## B4BiAsSb2 in Amm2, -0.8% biaxial strain in the (001) plane
evGW0@r2SCAN results
calculated E_g^dir: 1.094 eV
median photon energy of the optical transitions: 5.385 eV

## Zr4Ti2BSb2 in Amm2
r²SCAN results
electronic DOS in a window of about ±0.2 eV centered on the Fermi energy: 0.353 states/eV per atom

## tetragonal Ti8Fe6IrPt intermetallic in I4/mmm, -2% (110) biaxial strain
r²SCAN results
calculated bandgap: 0.00 eV

## Zr4RuAlC2 in P-6m2, at 4 GPa
r²SCAN results
electronic DOS in a window of about ±0.2 eV centered on the Fermi energy: 0.594 states/eV per atom